formula, symmetry, method, Fermi-level density of states [per eV per atom]
YSc3Au2, Pmc21, r²SCAN, 0.64
AuSnGeTe3, "P2_1/m, No. 11", r²SCAN+rVV10, 0.34
LaY3Co2, "C2/m, No. 12", r²SCAN, 0.74
Ti2TaCo3, P4/mmm, r²SCAN, 0.62
Fe4Pd5Pt4, "I4/m, No. 87", r²SCAN, 0.52
Sr4FeSnO8, P4/mmm, r²SCAN+U, 0.042
NbB3, "C2/c, No. 15", r²SCAN, 0.21
Pd2Ag5Al, "Pbam, No. 55", r²SCAN, 0.30